Computed values

Compound	System	Theory	Remark	Result
decomposition of chemisorbed or physisorbed AlCl₃ to surface-bound AlCl₂ and Cl on Al/Ir-terminated IrAl(110)	-	r²SCAN+rVV10//rev-vdW-DF2	the same calculation in rev-vdW-DF2 missed its lab check; the saddle is mainly another motion than the bond's breaking	activation barrier from the adsorbed reactant 0.16 eV; energy of the transition state relative to the gas-phase reactant -2.14 eV
dissociation step MoO(NH)Cl₂(ad) → MoOCl₂(ad) + NH(ad) on β-Mo₂N(001) with mixed Mo/N termination	-	rev-vdW-DF2	this method missed its lab check	activation barrier from the adsorbed reactant 1.41 eV
the reaction CNH2* → NH2* + C* on Cu(111)	-	RPBE//rev-vdW-DF2	-	activation barrier from the adsorbed reactant 2.55 eV
reaction cyclo[C(C)CCHCHCH]* → cyclo[CCCHCHCH]* + C* on Al/Ni-terminated NiAl(110)	-	rev-vdW-DF2	this method missed its lab check	activation barrier from the adsorbed reactant 0.94 eV
the reaction SiFN(CH3)2* → SiN(CH3)2* + F* on Si-terminated tetragonal WSi2(112)	-	optB88-vdW//rev-vdW-DF2	the same calculation in rev-vdW-DF2 missed its lab check	activation barrier from the adsorbed reactant 0.83 eV
CH₃NC* dissociation to CH₂NC* + H* on Ni-terminated δ-Ni₂Si(100) (cell axes ordered b < a < c)	-	optB88-vdW//rev-vdW-DF2	the same calculation in rev-vdW-DF2 missed its lab check	activation barrier from the adsorbed reactant 1.05 eV
the reaction NHN* → NH* + N* on N-terminated ε-TaN(10-11)	-	r²SCAN+rVV10//rev-vdW-DF2	the same calculation in rev-vdW-DF2 missed its lab check	activation barrier from the adsorbed reactant 0.91 eV
elementary step Rh(PF₃)₄* → Rh(PF₃)₃* + PF₃* on RhAl(110) with mixed Al/Rh termination	-	rev-vdW-DF2	this method missed its lab check; the saddle has no imaginary mode on a rigid slab	activation barrier from the adsorbed reactant 0.06 eV
surface reaction AlH(CH₃)₂Br* → Al(CH₃)₂Br* + H* on the Al-terminated γ-TiAl(110) surface	-	r²SCAN+rVV10//rev-vdW-DF2	the same calculation in rev-vdW-DF2 missed its lab check; a bond is so stretched that an adsorbate may be little more than its pieces; the saddle has no imaginary mode on a rigid slab; the slab's lower magnetic state isn't used	activation barrier from the adsorbed reactant 0.01 eV
cleavage of one H atom from adsorbed CH₂CC to form CHCC* and H* on the Sc/Si termination of ScSi(010) (axes chosen so that c < a < b)	-	r²SCAN+rVV10//rev-vdW-DF2	the same calculation in rev-vdW-DF2 missed its lab check	activation barrier from the adsorbed reactant 1.30 eV
C₂H₅* → C₂H₄* + H* on Mo(110)	-	rev-vdW-DF2	this method missed its lab check	activation barrier from the adsorbed reactant 0.30 eV
CF₃C(O)O* → CF₃CO* + O* on Ir(211)	-	optB88-vdW//rev-vdW-DF2	the same calculation in rev-vdW-DF2 missed its lab check	activation barrier from the adsorbed reactant 1.20 eV
SiClI₃* dissociation into SiI₃* and Cl* on the Si-terminated C49-TiSi₂(021) surface (a < c < b)	-	rev-vdW-DF2	this method missed its lab check; the path may rise further; only an estimate, as no saddle converged; further bonds break past the saddle	activation barrier from the adsorbed reactant 0.19 eV; energy of the transition state relative to the gas-phase reactant -0.42 eV
SiCl₂CH₃* decomposition to CH₃* + SiCl₂* on an Si-terminated MnP-type RhSi(011) slab with axes labelled so that b < a < c	-	r²SCAN+rVV10//rev-vdW-DF2	the same calculation in rev-vdW-DF2 missed its lab check	activation barrier from the adsorbed reactant 0.89 eV
decomposition of chemisorbed or physisorbed SiH₃I to surface-bound SiH₂I and H on Co/Si-terminated CoSi(100)	-	r²SCAN+rVV10//rev-vdW-DF2	the same calculation in rev-vdW-DF2 missed its lab check; it probably has a faster way to split; the slab's lower magnetic state isn't used	activation barrier from the adsorbed reactant 0.33 eV; energy of the transition state relative to the gas-phase reactant -1.94 eV
C₂H₂* → 2 CH* on Si-terminated TaSi₂(10-12)	-	r²SCAN+rVV10//rev-vdW-DF2	the same calculation in rev-vdW-DF2 missed its lab check	activation barrier from the adsorbed reactant 0.84 eV; energy of the transition state relative to the gas-phase reactant -2.01 eV
the reaction cyclo[CH2CH2CH2CH2CH2CH]* → cyclo[CH2CH2CH2CH2CHCH]* + H* on Ru/Si-terminated CsCl-type RuSi(110)	-	optB88-vdW//rev-vdW-DF2	the same calculation in rev-vdW-DF2 missed its lab check	activation barrier from the adsorbed reactant 1.06 eV
reaction cyclo[C(CH(CH3)2)CH(O)CHC(CH3)CHCH]* → cymene* + O* on Ru(0001)	cymene: p-cymene	r²SCAN+rVV10//rev-vdW-DF2	the same calculation in rev-vdW-DF2 missed its lab check	activation barrier from the adsorbed reactant 0.64 eV
ring cleavage of cyclo[C(CH)CCCHCH](a) to give CHCCHCHCC(a) on PtSi (Si-terminated (011) surface, cell edges b < a < c)	-	RPBE//rev-vdW-DF2	-	activation barrier from the adsorbed reactant 2.50 eV
fragmentation of Ti(N(CH₃)₂)Cl₂ into TiCl₂ and N(CH₃)₂ (all adsorbed) on the aluminum-terminated (110) facet of Al₃Ti	-	RPBE//rev-vdW-DF2	-	activation barrier from the adsorbed reactant 0.85 eV
CH₃CHCHC* → CH₂CHCHC* + H* on W(110)	-	r²SCAN+rVV10//rev-vdW-DF2	the same calculation in rev-vdW-DF2 missed its lab check	activation barrier from the adsorbed reactant 0.48 eV
*SiHF₂ → *SiHF + *F on Mo₃Si(110) (Si-terminated)	-	RPBE//rev-vdW-DF2	-	activation barrier from the adsorbed reactant 0.51 eV
decomposition of chemisorbed or physisorbed CH₂NH₂ to surface-bound CHNH₂ and H on N/Ti-terminated TiN(100)	-	optB88-vdW//rev-vdW-DF2	the same calculation in rev-vdW-DF2 missed its lab check	activation barrier from the adsorbed reactant 1.64 eV
elementary step CH₂OH* → CH₂* + OH* on Al₃Sc(111) with mixed Al/Sc termination	-	rev-vdW-DF2	this method missed its lab check	activation barrier from the adsorbed reactant 0.54 eV
the reaction Al(C2H5)2F* → Al(C2H5)2* + F* on Al/Co-terminated CoAl(110)	-	rev-vdW-DF2	this method missed its lab check; further bonds break past the saddle	activation barrier from the adsorbed reactant 0.66 eV; energy of the transition state relative to the gas-phase reactant -1.15 eV
the reaction NH* → H* + N* on Rh(111) precovered with 6.0 NH per nm²	1.01 nm² cell	optB88-vdW//rev-vdW-DF2	the same calculation in rev-vdW-DF2 missed its lab check on clean surfaces' barriers; the layer rearranges into a higher form than its reference, and a lower one may exist	activation barrier from the adsorbed reactant 1.20 eV; reverse activation barrier from the separately adsorbed products 1.05 eV; energy of the transition state less that on the clean surface, both relative to the gas 0.66 eV
the reaction HCHO* → CH2* + O* on Al-terminated θ-CuAl2(001)	-	RPBE//rev-vdW-DF2	-	activation barrier from the adsorbed reactant 0.65 eV; energy of the transition state relative to the gas-phase reactant -1.24 eV
SiCl₂(CH₃)₂* → SiCl(CH₃)₂* + Cl* on Ni(111)	-	optB88-vdW//rev-vdW-DF2	the same calculation in rev-vdW-DF2 missed its lab check; further bonds break past the saddle	activation barrier from the adsorbed reactant 0.53 eV; energy of the transition state relative to the gas-phase reactant -0.12 eV
the reaction CH3CH(CH3)NC(CH2)NCH(CH3)CH3* → CH3CH(CH3)NCCH2* + CH3CH(CH3)N* on Si-terminated NiSi2(111)	-	r²SCAN+rVV10//rev-vdW-DF2	the same calculation in rev-vdW-DF2 missed its lab check	activation barrier from the adsorbed reactant 1.06 eV
surface reaction Al(N(CH₃)₂)3F(ads) → Al(N(CH₃)₂)3(ads) + F(ads) on Al₃Ta(110) with Al termination	-	rev-vdW-DF2	this method missed its lab check	activation barrier from the adsorbed reactant 0.57 eV
the reaction CH2N* → HCN* + H* on Si-terminated tetragonal MoSi2(112)	-	optB88-vdW//rev-vdW-DF2	the same calculation in rev-vdW-DF2 missed its lab check; the barrier may be too low, as DFT didn't follow the whole path	activation barrier from the adsorbed reactant 1.32 eV
scission of CCN* into C2* and N* on the (011) face of IrSi terminated by Si (axes b < a < c)	-	RPBE//rev-vdW-DF2	a much lower path may exist	activation barrier from the adsorbed reactant 2.82 eV